When an As vacancy near the As-terminated In<sub>0.5</sub>Ga<sub>0.5</sub>As(001)/Al<sub>2</sub>O<sub>3</sub> interface (at 9.7 Å into In<sub>0.5</sub>Ga<sub>0.5</sub>As off interface 1, the As-terminated In<sub>0.5</sub>Ga<sub>0.5</sub>As (001) upper face bordering Al<sub>2</sub>O<sub>3</sub>, with bonds to 2 Ga and 2 In) is calculated with TASK (remark: one site in one model; not converged with the cell's size; the same calculation in HSE06 missed its lab check), the Hubbard U of the defect level, U_eff, with q = 0 as the middle charge state is 0.03 eV and the Hubbard U of the defect level, U_eff, with q = -1 as the middle charge state is 0.43 eV.
We ran HISS on interstitial O near the interface of SiO2 on 4H-SiC(1-100) (0.0 Å into the 4H-SiC from interface 2, bonded to 1 C + 1 Si at charge +1, bonded to 2 Si at charge -2) (remark: one site in one model; its rebonding leaves an atom further out short of a bond; the defect moves or rebonds away from this site; its depth differs with its charge; the same calculation in HSE06 missed its lab check) and found that its Hubbard U of the defect level, U_eff, with q = -1 as the middle charge state is -0.76 eV.
When In_Si near the interface of an a-SiO<sub>2</sub> layer on a-InGaZnO<sub>4</sub> (model #2) (site in the amorphous SiO<sub>2</sub> film, 3.0 Å off interface 1, CN = 4 (O)) is calculated with hybrid DFT (HSE06) (remark: one site in one model; involves a charge at which the stack's own anions bond to each other; this method missed its lab check), the Hubbard U of the defect level, U_eff, with q = 0 as the middle charge state is -0.13 eV.
When V_Ga near the interface of SiO<sub>2</sub> with the (1-100) face of GaN (distance from interface 2 into GaN = 1.5 Å, 4 bonds to N) is calculated with DFT (r2SCAN) (remark: one site in one model; the defect moves or rebonds away from this site; the same calculation in HSE06 missed its lab check), the Hubbard U of the defect level, U_eff, with q = +2 as the middle charge state is -0.12 eV, the Hubbard U of the defect level, U_eff, with q = +1 as the middle charge state is 0.03 eV and the Hubbard U of the defect level, U_eff, with q = 0 as the middle charge state is 0.74 eV.
We ran DFT (r2SCAN) on a near-interfacial V_Si center in a HfSiO<sub>4</sub>-on-Si(001) stack (in Si, 8.6 Å from interface 1 (upper Si(001) face in contact with HfSiO<sub>4</sub>), site coordinated by 4 Si) (remark: one site in one model; a nearby site is lower; a lower state of another sort isn't counted; the same calculation in HSE06 missed its lab check) and found that its Hubbard U of the defect level, U_eff, with q = +1 as the middle charge state is 0.44 eV.
We ran DFT (r2SCAN) on Hf_Si in the vicinity of the HfO<sub>2</sub>/Si(001) interface (1.3 Å into the Si from interface 2, the lower (001) face of Si against HfO2, at a site bonded to 4 Si) (remark: one site in one model; includes a wider rearrangement of the stack; its depth differs with its charge) and found that its Hubbard U of the defect level, U_eff, with q = 0 as the middle charge state is 0.95 eV.
We ran hybrid DFT (HSE06) on interstitial O near the SiO<sub>2</sub>/Si(110) interface (3.2 Å into the amorphous SiO2 from interface 1, bonded to 2 Si at charge 0, bonded to 1 H + 1 Si at charge -2) (remark: one site in one model; its rebonding leaves an atom further out short of a bond; the defect moves or rebonds away from this site; not converged with the cell's size; this method missed its lab check) and found that its Hubbard U of the defect level, U_eff, with q = -1 as the middle charge state is -0.57 eV.
When interstitial H near the interface of orthorhombic HfO2(100) on amorphous SiO2 (1.5 Å into the amorphous SiO2 from interface 2, bonded to 1 O at charge +1, bonded to 1 Hf + 1 Si at charge -1) is calculated with DFT (r2SCAN) (remark: one site in one model; the H stays a proton, with its electrons on the stack's own atoms; its depth differs with its charge; the same calculation in HSE06 missed its lab check), the Hubbard U of the defect level, U_eff, with q = 0 as the middle charge state is -3.41 eV.
We ran TASK on interstitial O near the a-Al<sub>2</sub>O<sub>3</sub>/a-InGaZn<sub>4</sub>O<sub>7</sub> interface (4.4 Å from interface 1 in a-Al<sub>2</sub>O<sub>3</sub>, bonded to 3 Al for q = +2 and to 4 Al for q = -2) (remark: one site in one model; includes a wider rearrangement of the stack; the defect moves or rebonds away from this site; not converged with the cell's size; its depth differs with its charge; the same calculation in HSE06 missed its lab check) and found that its Hubbard U of the defect level, U_eff, with q = +1 as the middle charge state is 0.58 eV.
We ran DFT (r2SCAN) on a near-interfacial V_Si center in an Al<sub>2</sub>O<sub>3</sub>-on-Si(001) stack (0.4 Å into the Si from interface 2, the lower (001) face of Si against Al2O3, at a site bonded to 2 O + 2 Si) (remark: one site in one model; includes a wider rearrangement of the stack; not converged with the cell's size; the same calculation in HSE06 missed its lab check) and found that its Hubbard U of the defect level, U_eff, with q = -1 as the middle charge state is 0.40 eV.
When V_Ga near the interface of HfO<sub>2</sub> with the (0001) face of GaN (in GaN, 6.1 Å from interface 1 (GaN (0001), Ga face, against HfO<sub>2</sub>), 4 N neighbours) is calculated with DFT (r2SCAN) (remark: one site in one model; a broken-symmetry spin state; the same calculation in HSE06 missed its lab check), the Hubbard U of the defect level, U_eff, with q = 0 as the middle charge state is 0.85 eV.
We ran DFT (r2SCAN) on an Al vacancy near the pseudomorphic Al<sub>0.25</sub>Ga<sub>0.75</sub>N/GaN(0001) interface (6.1 Å into the Al<sub>0.25</sub>Ga<sub>0.75</sub>N from interface 2, the N-face (000-1) of GaN against Al<sub>0.25</sub>Ga<sub>0.75</sub>N, site bonded to 4 N) (remark: one site in one model; a broken-symmetry spin state; the same calculation in HSE06 missed its lab check) and found that its Hubbard U of the defect level, U_eff, with q = 0 as the middle charge state is 0.93 eV.
We ran hybrid DFT (HSE06) on V_Ga near the interface of Al<sub>2</sub>SiO<sub>5</sub> with the (0001) face of GaN (in GaN, 6.1 Å from interface 1 (GaN (0001), Ga face, against Al<sub>2</sub>SiO<sub>5</sub>), 4 N neighbours) (remark: one site in one model; a broken-symmetry spin state; this method missed its lab check) and found that its Hubbard U of the defect level, U_eff, with q = 0 as the middle charge state is 0.65 eV.
We ran TASK on interstitial O near the a-HfO<sub>2</sub>/a-Al<sub>2</sub>O<sub>3</sub> interface (interface 2, depth 4.4 Å into a-HfO<sub>2</sub>, CN(Hf) = 1 and CN(O) = 2 for charge +2, CN(Hf) = 3 for charge -2) (remark: one site in one model; not converged with the cell's size; the same calculation in HSE06 missed its lab check) and found that its Hubbard U of the defect level, U_eff, with q = 0 as the middle charge state is 0.99 eV and its Hubbard U of the defect level, U_eff, with q = -1 as the middle charge state is -0.90 eV.
We ran DFT (r2SCAN) on a V_Si defect in the near-interface region of SiO<sub>2</sub>-on-Si<sub>0.5</sub>Ge<sub>0.5</sub>(001) with Si<sub>0.5</sub>Ge<sub>0.5</sub> pseudomorphically strained to Si (z = 0.6 Å into a-SiO<sub>2</sub> (z = 0 at interface 1), bonding neighbors: 1 Ge, 2 O, 1 Si) (remark: one site in one model; its rebonding leaves an atom further out short of a bond; not converged with the cell's size; the same calculation in HSE06 missed its lab check) and found that its Hubbard U of the defect level, U_eff, with q = -1 as the middle charge state is 0.57 eV.
When interstitial O near the interface of amorphous Al2O3 on amorphous InGaZnO4 (6.0 Å into the amorphous InGaZnO4 from interface 2, bonded to 2 O at charge +2, bonded to 1 Ga + 3 In + 1 Zn at charge -2) is calculated with DFT (r2SCAN) (remark: one site in one model; the defect moves or rebonds away from this site; not converged with the cell's size; the same calculation in HSE06 missed its lab check), the Hubbard U of the defect level, U_eff, with q = 0 as the middle charge state is 0.92 eV.